compound & symmetry & method & remark & heat of formation [eV/atom] & experimental value \\
\hline
Sc$_{2}$ZrTi$_{3}$Nb$_{2}$C$_{8}$ & C2/m, No. 12 & PET-OMAD-S (machine-learned potential) & - & -0.75 & - \\
KZrSe$_{2}$F & P2$_{1}$/m, No. 11 & HSE06 & - & -2.17 & - \\
In$_{2}$GaP$_{2}$Sb & I$\bar{4}$m2, No. 119 & LDA & doubtful: it includes the strain energy of another functional's geometry & -0.15 & - \\
SrZn$_{2}$ & P6/mmm, No. 191 & r2SCAN+SOC & doubtful: it includes the strain energy of another functional's geometry & -0.25 & - \\
HfTa$_{3}$Mn$_{8}$ & P3m1, No. 156 & r2SCAN+rVV10 & doubtful: it includes the strain energy of another functional's geometry & -0.13 & - \\
Sc$_{4}$CSe$_{2}$S & I$\bar{4}$m2, No. 119 & PET-OMat-S (machine-learned potential) & - & -1.40 & - \\
La$_{2}$Ni$_{2}$Ga & P4/mbm, No. 127 & PBEsol & - & -0.43 & - \\
Sr$_{2}$CdBiSb & Cmc2$_{1}$, No. 36 & HSE06 & - & -0.91 & - \\
Mg$_{3}$Ag$_{2}$Ga$_{4}$Al$_{2}$ & P$\bar{3}$m1, No. 164 & LDA & doubtful: it includes the strain energy of another functional's geometry & -0.11 & - \\
Ti$_{5}$Pt$_{5}$Ge$_{3}$Si$_{2}$ & R3m, No. 160 & r2SCAN & - & -1.01 & - \\
In$_{3}$Ga$_{2}$P$_{2}$As$_{3}$ & Cm, No. 8 & PBEsol & - & -0.24 & - \\
HfNbAu & P4/nmm, No. 129 & r2SCAN & - & -0.40 & - \\
ScIn2CrO6 & R3 & HSE06 & - & -2.29 & - \\
Ca$_{6}$HfS$_{8}$ & Fm$\bar{3}$m, No. 225 & PBEsol & - & -2.09 & - \\
Pb$_{2}$CGe & R3m, No. 160 & r2SCAN+D3(BJ) & doubtful: it includes the strain energy of another functional's geometry & 0.98 & - \\
In2TeSe & R-3m & r2SCAN & - & -0.45 & - \\
MgZn2HgSTe3 & Amm2 & AM05 & doubtful: it includes the strain energy of another functional's geometry & -0.43 & - \\
Ba2CuZn & Amm2 & MACE-MPA-0 (machine-learned potential) & - & -0.09 & - \\
BaMg$_{2}$Ge$_{2}$ & I4/mmm, No. 139 & r2SCAN & - & -0.56 & - \\
Ru$_{4}$NiAl$_{5}$ & P4/mmm, No. 123 & r2SCAN & - & -0.73 & - \\
PdAu$_{5}$In$_{2}$ & Pbam, No. 55 & PBEsol & - & -0.20 & - \\
Rh$_{2}$Zn$_{4}$GeSi & P$\bar{6}$m2, No. 187 & HSE06 & doubtful: it includes the strain energy of another functional's geometry & -0.48 & - \\
Ga$_{2}$GeS & I$\bar{4}$2d, No. 122 & PBEsol & - & -0.31 & - \\
rock salt uranium monoantimonide & - & HSE06 & doubtful: it includes the strain energy of another functional's geometry & -0.91 & formation enthalpy = -138.5 kJ/mol (298.15 K, direct reaction calorimetry) \\